Simulation summary

non-crystalline In–Ga–Zn oxide with [In]:[Ga]:[Zn] = 3:1:2, O atom (bonded to 2 In and 1 Ga; 2.58 Å from the defect) at an O vacancy holding one H (charge -1; as H on metal; the missing O was bonded to 3 In; nearest metals In at 1.5 Å, In at 2.2 Å, Ga at 2.5 Å, In at 2.7 Å and In at 3.5 Å) / r²SCAN (remark: such values missed their lab check; a learned potential made the glass; it may ionize in a larger cell; metals trap two of the electrons, and in HSE06 such forms are almost never as stable as charge +1; includes a lasting rearrangement of the glass) / nuclear quadrupole coupling constant C_Q of ¹⁷O: 6.20 MHz / asymmetry ηQ of the quadrupole coupling tensor: 0.69
amorphous InGaZnO4, O atom (bonded to 1 In and 2 Ga; 3.11 Å from the defect) (the higher in coupling of 2 such) at an O vacancy holding one H (charge -1; as H on metal; the missing O was bonded to 3 In and 1 Zn; nearest metals Zn at 1.6 Å, In at 1.9 Å, In at 2.4 Å, In at 2.4 Å and Ga at 3.5 Å) / LAK on r2SCAN geometries (remark: such values missed their lab check; a learned potential made the glass; metals trap two of the electrons, and in HSE06 such forms are almost never as stable as charge +1) / nuclear quadrupole coupling constant C_Q of ¹⁷O: 4.75 MHz
amorphous In-Zn oxide (In:Zn = 2:1), O atom (bonded to 3 In; 3.13 Å from the defect) at an O vacancy holding one H (charge -1; as H on metal; the missing O was bonded to 3 In; nearest metals In at 1.5 Å, In at 2.1 Å, In at 2.4 Å, Zn at 2.4 Å and In at 3.6 Å) / r²SCAN (remark: such values missed their lab check; a learned potential made the glass; it may ionize in a larger cell; metals trap two of the electrons, and in HSE06 such forms are almost never as stable as charge +1; includes a lasting rearrangement of the glass) / nuclear quadrupole coupling constant C_Q of ¹⁷O: -4.89 MHz / asymmetry ηQ of the quadrupole coupling tensor: 0.71
amorphous In-Ga oxide (In:Ga = 1:1), O atom (bonded to 2 In and 2 Ga at 1.96 to 2.31 Å), defect-free, quenched sample 2 / r2SCAN with semicore states (remark: such values missed their lab check; a learned potential made the glass) / nuclear quadrupole coupling constant C_Q of ¹⁷O: -0.70 MHz
amorphous indium gallium oxide with an atomic In:Ga ratio of 2:1, O atom (bonded to 3 In and 1 Ga at 2.11 to 2.23 Å), defect-free, quenched sample 1 / r2SCAN with semicore states (remark: such values missed their lab check; a learned potential made the glass) / nuclear quadrupole coupling constant C_Q of ¹⁷O: 1.62 MHz
non-crystalline In–Ga–Zn oxide with [In]:[Ga]:[Zn] = 1:3:2, O atom (bonded to 2 In and 1 Ga at 1.82 to 2.15 Å), defect-free, quenched sample 7 / r2SCAN with semicore states (remark: such values missed their lab check; a learned potential made the glass) / nuclear quadrupole coupling constant C_Q of ¹⁷O: 4.72 MHz
non-crystalline In–Ga–Zn oxide with [In]:[Ga]:[Zn] = 5:1:3, O atom (bonded to 4 In; 3.93 Å from the defect) at interstitial H (charge -1; as a hydroxyl; nearest metals Zn at 2.4 Å, Zn at 2.5 Å, In at 2.5 Å, In at 2.9 Å and In at 3.3 Å) / LAK on r2SCAN geometries (remark: such values missed their lab check; a learned potential made the glass; it may ionize in a larger cell; metals trap two of the electrons, and in HSE06 such forms are almost never as stable as charge +1; includes a lasting rearrangement of the glass) / nuclear quadrupole coupling constant C_Q of ¹⁷O: -1.49 MHz
amorphous Ga2O3, O atom (bonded to 3 Ga; 2.55 Å from the defect) at interstitial H (charge -1; as H on metal; nearest metals Ga at 1.6 Å, Ga at 1.9 Å, Ga at 2.8 Å, Ga at 2.9 Å and Ga at 2.9 Å) / r²SCAN (remark: such values missed their lab check; a learned potential made the glass; usually not the lowest form at this charge) / nuclear quadrupole coupling constant C_Q of ¹⁷O: 6.03 MHz / asymmetry ηQ of the quadrupole coupling tensor: 0.17
amorphous In-Ga-Zn oxide (In:Ga:Zn = 5:1:6), O atom (bonded to 4 Zn; 3.41 Å from the defect) at interstitial H (charge +1; as a hydroxyl; nearest metals Zn at 2.3 Å, In at 2.4 Å, In at 2.5 Å, Zn at 2.6 Å and In at 3.0 Å) / r²SCAN (remark: such values missed their lab check; a learned potential made the glass) / nuclear quadrupole coupling constant C_Q of ¹⁷O: -1.78 MHz / asymmetry ηQ of the quadrupole coupling tensor: 0.69
non-crystalline In–Ga–Zn oxide with [In]:[Ga]:[Zn] = 1:1:2, O atom (bonded to 4 Zn; 3.57 Å from the defect) at an O vacancy holding one H (charge -1; as H on metal; the missing O was bonded to 2 In and 2 Zn; nearest metals In at 1.7 Å, Zn at 1.9 Å, Zn at 2.0 Å, Zn at 2.6 Å and Zn at 3.3 Å) / r²SCAN (remark: such values missed their lab check; a learned potential made the glass; it may ionize in a larger cell; metals trap two of the electrons, and in HSE06 such forms are almost never as stable as charge +1; includes a lasting rearrangement of the glass) / nuclear quadrupole coupling constant C_Q of ¹⁷O: 3.59 MHz / asymmetry ηQ of the quadrupole coupling tensor: 0.39
amorphous In-Ga-Zn oxide (In:Ga:Zn = 3:2:1), O atom (bonded to 2 In, 1 Ga and 1 Zn; to 1 In, 1 Ga and 1 Zn without the defect; 3.91 Å from the defect) at an O vacancy holding one H (charge +1; as H on metal; the missing O was bonded to 2 In and 2 Ga; nearest metals In at 2.0 Å, Ga at 2.3 Å, In at 2.3 Å, Ga at 2.4 Å and In at 2.9 Å) / r²SCAN (remark: such values missed their lab check; a learned potential made the glass) / nuclear quadrupole coupling constant C_Q of ¹⁷O: 2.79 MHz / asymmetry ηQ of the quadrupole coupling tensor: 0.82
non-crystalline In–Ga–Zn oxide with [In]:[Ga]:[Zn] = 4:2:3, O atom (bonded to 1 In, 1 Ga and 1 Zn at 1.83 to 2.21 Å) (the lower in coupling of 2 such), defect-free, quenched sample 3 / HSE06 on r2SCAN geometries (remark: such values missed their lab check; a learned potential made the glass) / nuclear quadrupole coupling constant C_Q of ¹⁷O: 2.51 MHz
amorphous gallium zinc oxide with an atomic Ga:Zn ratio of 5:1, O atom (bonded to 2 Ga and 1 Zn; 3.76 Å from the defect) at an O vacancy (charge +2; the missing O was bonded to 2 Ga and 2 Zn; nearest metals Ga at 2.2 Å, Ga at 2.4 Å, Zn at 2.5 Å, Zn at 2.7 Å and Ga at 3.0 Å) / r²SCAN (remark: such values missed their lab check; a learned potential made the glass; includes a lasting rearrangement of the glass) / nuclear quadrupole coupling constant C_Q of ¹⁷O: 5.34 MHz / asymmetry ηQ of the quadrupole coupling tensor: 0.27
amorphous In-Ga-Zn oxide (In:Ga:Zn = 1:2:1), O atom (bonded to 1 In, 1 Ga and 1 Zn; 2.67 Å from the defect) at an O vacancy holding one H (charge -1; as H on metal; the missing O was bonded to 1 In and 2 Ga; nearest metals Ga at 1.9 Å, In at 2.5 Å, Ga at 2.7 Å, In at 3.0 Å and In at 3.6 Å) / HSE06 on r2SCAN geometries (remark: such values missed their lab check; a learned potential made the glass; metals trap two of the electrons, and in HSE06 such forms are almost never as stable as charge +1; includes a lasting rearrangement of the glass) / nuclear quadrupole coupling constant C_Q of ¹⁷O: 5.89 MHz
non-crystalline In–Ga–Zn oxide with [In]:[Ga]:[Zn] = 2:1:1, O atom (bonded to 4 In; 2.73 Å from the defect) at an O vacancy (charge 0; the missing O was bonded to 3 In and 1 Zn; nearest metals Zn at 1.8 Å, In at 1.9 Å, In at 2.1 Å, In at 2.2 Å and In at 3.6 Å) / HSE06 on r2SCAN geometries (remark: such values missed their lab check; a learned potential made the glass; includes a lasting rearrangement of the glass) / nuclear quadrupole coupling constant C_Q of ¹⁷O: 4.25 MHz
amorphous In2O3, O atom (bonded to 3 In at 2.02 to 2.11 Å), defect-free, quenched sample 1 / LAK on r2SCAN geometries (remark: such values missed their lab check; a learned potential made the glass) / nuclear quadrupole coupling constant C_Q of ¹⁷O: 4.35 MHz
amorphous gallium zinc oxide with an atomic Ga:Zn ratio of 2:1, O atom (bonded to 1 Ga and 2 Zn at 1.80 to 1.93 Å) (the 2nd highest in coupling of 3 such), defect-free, quenched sample 2 / HSE06 on r2SCAN geometries (remark: such values missed their lab check; a learned potential made the glass) / nuclear quadrupole coupling constant C_Q of ¹⁷O: 5.75 MHz
amorphous indium zinc oxide with an atomic In:Zn ratio of 5:1, O atom (bonded to 3 In and 1 Zn; 3.11 Å from the defect) at an O vacancy (charge +2; the missing O was bonded to 4 In; nearest metals In at 2.1 Å, In at 2.2 Å, In at 2.4 Å, In at 2.8 Å and In at 3.6 Å) / LAK on r2SCAN geometries (remark: such values missed their lab check; a learned potential made the glass) / nuclear quadrupole coupling constant C_Q of ¹⁷O: 4.26 MHz
amorphous In-Ga oxide (In:Ga = 3:1), O atom (of a hydroxyl; neighbours Ga at 1.92 Å (which has 3 O), In at 2.32 Å (6 O), In at 2.34 Å (6 O); H at 0.970 Å; 0.97 Å from the defect) at an O vacancy holding two H (charge +2; as one H on metal and a hydroxyl; the missing O was bonded to 2 In and 2 Ga; nearest metals Ga at 2.0 Å, In at 2.2 Å, Ga at 2.2 Å, In at 2.7 Å and Ga at 3.4 Å) / r²SCAN (remark: such values missed their lab check; a learned potential made the glass) / nuclear quadrupole coupling constant C_Q of ¹⁷O: -6.27 MHz / asymmetry ηQ of the quadrupole coupling tensor: 0.69
non-crystalline In–Ga–Zn oxide with [In]:[Ga]:[Zn] = 2:1:3, O atom (bonded to 3 In and 1 Zn; 2.81 Å from the defect) at an O vacancy (charge 0; the missing O was bonded to 2 In and 1 Zn; nearest metals Zn at 1.7 Å, In at 1.9 Å, In at 2.1 Å, In at 3.3 Å and Zn at 3.5 Å) / HSE06 on r2SCAN geometries (remark: such values missed their lab check; a learned potential made the glass; it may ionize in a larger cell) / nuclear quadrupole coupling constant C_Q of ¹⁷O: -1.16 MHz
amorphous gallium zinc oxide with an atomic Ga:Zn ratio of 1:5, O atom (bonded to 1 Ga and 3 Zn; 3.68 Å from the defect) at interstitial H (charge -1; as a hydroxyl; nearest metals Zn at 2.4 Å, Zn at 2.4 Å, Zn at 2.4 Å, Ga at 2.9 Å and Zn at 2.9 Å) / LAK on r2SCAN geometries (remark: such values missed their lab check; a learned potential made the glass; metals trap two of the electrons, and in HSE06 such forms are almost never as stable as charge +1) / nuclear quadrupole coupling constant C_Q of ¹⁷O: 3.20 MHz
non-crystalline In–Ga–Zn oxide with [In]:[Ga]:[Zn] = 4:1:1, O atom (bonded to 2 In and 1 Ga; 2.70 Å from the defect) at interstitial H (charge -1; as H on metal; nearest metals In at 1.8 Å, In at 2.0 Å, In at 2.4 Å, In at 3.2 Å and In at 3.6 Å) / r²SCAN (remark: such values missed their lab check; a learned potential made the glass; the structure isn't a minimum in HSE06; usually not the lowest form at this charge; includes a lasting rearrangement of the glass) / nuclear quadrupole coupling constant C_Q of ¹⁷O: 5.79 MHz / asymmetry ηQ of the quadrupole coupling tensor: 0.27
amorphous In-Ga-Zn oxide (In:Ga:Zn = 1:1:4), O atom (bonded to 1 In and 3 Zn; 3.15 Å from the defect) at an O vacancy holding one H (charge -1; as H on metal; the missing O was bonded to 4 Zn; nearest metals Zn at 1.9 Å, Zn at 2.1 Å, Zn at 2.1 Å, Zn at 2.8 Å and Zn at 3.0 Å) / HSE06 on r2SCAN geometries (remark: such values missed their lab check; a learned potential made the glass; it may ionize in a larger cell; metals trap two of the electrons, and in HSE06 such forms are almost never as stable as charge +1; the sign means little, as η is near 1) / nuclear quadrupole coupling constant C_Q of ¹⁷O: -3.77 MHz